According to HSEsol, a (1 0 0)-oriented surface of tetragonal FeSrBa2O6 (space group #87) (5.9 Å film) (remark: doubtful: this k-mesh is coarse for a metal) has an ionization potential of 4.74 eV. At the LDA level, cubic GaZnRhIr (space group #216) shows a density of electronic states g(E) within roughly 0.2 eV on either side of the Fermi level of 0.251 states/eV per atom and a mean Fermi speed of 8.926 10⁵ m/s. At the r²SCAN level, rhombohedral NiPd2Co5 (space group #160) shows a density of electronic states g(E) within roughly 0.4 eV on either side of the Fermi level of 0.940 states/eV per atom, a spin polarization near the Fermi level of -69.60 % and a largest atomic spin magnetic moment of 1.974 μB. According to AM05, a (11-20)-oriented surface of rhombohedral CdPbSTe (space group #160) (4.2 Å film) has an electron affinity χ of 3.28 eV. At the HSE06 level, Zn substituting for Si (site 1 of 2) in coesite (SiO2) (space group C2/c) (1 in 8) (remark: doubtful: it includes the strain energy of another functional's geometry) shows an energy of substitution of 9.85 eV. According to HSE06, the (10-11) surface of hexagonal Gd2O2S (space group P-3m1) (11.8 Å film) has a net magnetization of 2.80 μB/atom. According to r²SCAN, Te at a substitutional site (Te_At) in a sheet of astatine (1 in 32) (remark: doubtful: the cells may differ in a second way, such as a distortion that only some of them made, so their differences needn't come from the stated change) has an a of 4.659 Å, a b of 10.37 Å, an avg. dopant–NN distance (4 neighbors) of 3.316 Å and a per-atom area change ΔA/A0 of 3.378 %. At the r2SCAN+rVV10 level, hexagonal aluminum diboride (space group #191) shows a density of electronic states g(E) within roughly 0.4 eV on either side of the Fermi level of 0.121 states/eV per atom.